Computed values

According to r2SCAN, intermetallic Cu2HfIn [Fm-3m] has an average volume per atom of 16.0 Å^3/atom.

According to r2SCAN, a (100)-oriented surface of Cu2C3S3 [P-1] has an electron work function of 5.36 eV.

According to r2SCAN+rVV10, Ta24B6OTe47 [Pm] (no spin) has a ΔEf of -0.51 eV atom⁻¹.

According to PBEsol, a dilute N solute in Ta3C [R-3m] has a solution energy of N on the C site of -3.16 eV, a C-site substitutional solution enthalpy of N at solute saturation of 0.02 eV and a relaxation volume of N on the C site of -1.4 Å³.

At the r2SCAN level, Mn4Co8Ga3Ge [R-3m] (remark: the magnetic order is undecided) shows a highest magnetic moment on any atom of 3.02 μ_B, a saturation magnetization of 1.15 T, an abs((N_↑ − N_↓)/(N_↑ + N_↓)) at EF of 40 % and an energetic preference for ferromagnetism over the lowest-lying alternative ordering of 1 meV per magnetic atom.

According to r2SCAN+rVV10, the mercury cadmium osmium selenide Hg3Cd8OsSe12 [P1] has a ΔEf of -0.41 eV atom⁻¹.

According to r2SCAN+rVV10, a (11-2)-oriented surface of P4O8 [C2/c] has a surface energy of 0.17 J/m^2.

According to r2SCAN, a (01-18)-oriented surface of intermetallic Mg3Ag4Ga [R-3m] has an electron work function of 4.19 eV.

At the r2SCAN level, HoZrCo4 [F-43m] (remark: 4f moments left out) shows a net magnetic moment μ of 0.59 μB/atom.

At the r2SCAN level, a (211)-oriented surface of iron nickel germanide Fe3Ni12Ge [Im-3m] shows a surface energy of 2.45 J/m^2.

At the r2SCAN level, intermetallic ScMg2Ni [Cmcm] shows an average volume per atom of 18.9 Å^3/atom.

At the r2SCAN+rVV10 level, RbLiHPO3 [C2] shows a shear elastic modulus of 16 GPa and a Young's modulus E of 42 GPa.

According to HSE06, the magnesium vanadium oxide Mg4VO5 [C2/m] has a calculated Eg of 3.32 eV.

According to r2SCAN+rVV10, intermetallic Sr2RhCu [R3m] has an average volume per atom of 30.6 Å^3/atom.

According to r2SCAN+U, a (100)-oriented surface of BiMnO(AsO4) [P-1] has an ionisation energy of 4.83 eV.

At the r2SCAN level, ZrAuAl2 [P4/mmm] shows a shear elastic modulus of 69 GPa and a Young's modulus E of 174 GPa.

According to RPA on RPBE's orbitals, for r2SCAN's lowest face, antifluorite Mg2Ge has a surface energy γ (RPA) of 0.69 J/m^2.

According to r2SCAN+rVV10, the ruthenium molybdenum sulfide RuMo7S16 [Amm2] has an average volume per atom of 18.1 Å^3/atom.

At the r2SCAN level, a (001)-oriented surface of Cu2ZnGeTeS3 [Cm] (remark: may be polar) shows a surface energy of 0.86 J/m^2.

According to r2SCAN+rVV10, the beryllium tin antimonide BeSnSb2 [I-42d] has a density of 5.54 g/cm^3, a formation energy ΔEcp relative to the most competing phases of -18 meV atom⁻¹ and a cohesive energy (E_coh) of 3.26 eV atom⁻¹.

According to r2SCAN, the molybdenum manganese boride Mo3MnB4 [Pm] has a density of 7.99 g/cm^3, a formation energy ΔEcp relative to the most competing phases of 31 meV atom⁻¹, a cohesive energy (E_coh) of 6.09 eV atom⁻¹ and a N(EF) of 0.35 per eV per atom.

According to a search for hops corrected in HSE06 (with a learned potential, which alone relaxed some or all structures), scheelite SrWO4 [I41/a] has a hydrogen interstitial migration energy along the most favorable pathway (HSE06) of 0.269 eV.

At the r2SCAN level, Br_i in hafnium titanium silicide Hf2Ti3Si4 [P21/c] shows a M_tot(host cell + one Br atom) − M_tot(host cell) of 0.00 μ_B.

According to r2SCAN+U, the lithium barium scandium oxide LiBa2ScO4 [P4/mmm] has a density of 4.77 g/cm^3.

According to r2SCAN, Sr5Ta4O15 [P-3c1] has an average volume per atom of 13.3 Å^3/atom.

According to the study of adsorption in HSE06 (starting from r2SCAN's structures), a (11-20)-oriented surface of CuPt-ordered GaAlAs2 [R3m] has an E_ads of CO (HSE06) of -0.50 eV, an E_ads of NH3 (HSE06) of -1.51 eV and a HSE06 adsorption energy difference (CO minus NH3) of 1.01 eV.

At the r2SCAN+rVV10 level, the barium phosphide BaP8 [P-1] shows a net magnetic moment μ of 0.00 μB/atom.

At the r2SCAN level, cubic Laves phase SrRh2 shows a net magnetic moment μ of 0.17 μB/atom.

At the HSE06 level, MnFeGaO4 [Imma] shows a calculated Eg of 2.07 eV.

According to r2SCAN+rVV10, CaZrNi2As2 [P63/mmc] has an average volume per atom of 17.4 Å^3/atom.

According to r2SCAN, intermetallic MgCu24Al7 [Imm2] has a shear elastic modulus of 51 GPa and a Young's modulus E of 136 GPa.

According to r2SCAN, MnP-type PdGe [Pnma] has a ΔEf of -0.42 eV atom⁻¹.